Simulation summary

gas-phase oxidative addition Rh(EtCp) + Cl2 → Rh(EtCp)Cl2
functional: ωB97X-D3(BJ)
net atomic charge of Rh in the product from Hirshfeld population analysis: 0.39 e